Simulation summary

Calculations on BaErCuS3 in Cmcm with hybrid DFT (HSE06) (remark: 4f levels left out) yield a calculated VBM–CBM gap of 2.05 eV.

Calculations on orthorhombic Ca7CuPt24O48 in #65 with DFT (r2SCAN) yield a calculated VBM–CBM gap of 0.00 eV.

With hybrid DFT (HSE06), we obtain for monoclinic AgBO2 in #9 a calculated VBM–CBM gap of 2.80 eV.

In experiments on CaIn2S4 (Fd-3m), the band gap is 1.98 eV. Calculations on CaIn2S4 in Imma with DD-RSH-CAM with spin-orbit coupling yield a calculated VBM–CBM gap of 1.77 eV.

Calculations on MgCdTe2 in Pmn21 with hybrid DFT (HSE06) yield a calculated VBM–CBM gap of 2.34 eV.

Calculations on triclinic Ag8Hg3Ge4WO16 in #1 with hybrid DFT (HSE06) yield a calculated VBM–CBM gap of 0.73 eV.

With hybrid DFT (HSE06), we obtain for CdAlBiTe in Pmn21 a calculated VBM–CBM gap of 0.78 eV.

With hybrid DFT (HSE06), we obtain for orthorhombic PbFeO(BO3) in #62 a calculated VBM–CBM gap of 3.52 eV.

With DD-r²SCANH with spin-orbit coupling, we obtain for trigonal HfSeS in #156 a calculated VBM–CBM gap of 1.47 eV.

With DFT (r2SCAN), we obtain for Fe2AlGe in Fm-3m a calculated VBM–CBM gap of 0.00 eV.

Calculations on cubic KMgBO3 in #198 with hybrid DFT (HSE06) yield a calculated VBM–CBM gap of 6.18 eV.

With HSE06+D3, we obtain for tetragonal CeNBr in #129 a calculated VBM–CBM gap of 2.56 eV.

Calculations on monoclinic Li3Cr2VO6 in #12 with r²SCAN+U yield a calculated VBM–CBM gap of 1.49 eV.

With hybrid DFT (HSE06), we obtain for monoclinic K3GaTe3 in #14 a calculated VBM–CBM gap of 2.32 eV.

Calculations on monoclinic YSbSe3 in #11 with an optimally tuned hybrid with spin-orbit coupling yield a calculated VBM–CBM gap of 1.54 eV.

Calculations on AgAl3As2Se2 in P-4m2 with hybrid DFT (HSE06) yield a calculated VBM–CBM gap of 2.11 eV.

Calculations on Sr2IrO5 in Pnma with DFT (r2SCAN) yield a calculated VBM–CBM gap of 0.78 eV.

Calculations on monoclinic In24TaAs7O56 in #5 with hybrid DFT (HSE06) yield a calculated VBM–CBM gap of 2.62 eV.

Calculations on InAl2N3 in Cmc21 with hybrid DFT (HSE06) yield a calculated VBM–CBM gap of 3.54 eV.

Calculations on hexagonal NaNbO2 in #194 with DFT (r2SCAN) yield a calculated VBM–CBM gap of 1.73 eV.

Calculations on Tm2Ni2In in Cmmm with DFT (r2SCAN) (remark: 4f levels left out) yield a calculated VBM–CBM gap of 0.00 eV.

Calculations on orthorhombic ordered Mg0.5Cd0.5Se in #33 with hybrid DFT (HSE06) yield a calculated VBM–CBM gap of 2.59 eV.

Calculations on hexagonal Dy3Pd3Pb3H in #190 (NM calculation) with DFT (r2SCAN) (remark: 4f levels left out) yield a calculated VBM–CBM gap of 0.00 eV.

Calculations on orthorhombic BaGa2Te2Se2 in #66 with hybrid DFT (HSE06) yield a calculated VBM–CBM gap of 1.84 eV.